[MACE-MPA-0 (machine-learned potential)] VSnSe3S, two-dimensional structure (remark: doubtful: the cell and its end members may not have kept one structure): alloy formation energy referenced to the corresponding VSnSe4 and VSnS4 sheets = -1.838 meV/atom